Computed values

| formula | space group | case | method | computed band-gap energy [eV] | experiment |
|---|---|---|---|---|---|
| ScIn2YN4 | C2/m | - | HSE06 hybrid DFT | 2.93 | - |
| C | Fd-3m | -2.4% uniaxial strain along [111] | HSE06 hybrid DFT | 5.37 | unstrained C (diamond, Fd-3m): band gap 5.5 eV (300 K) |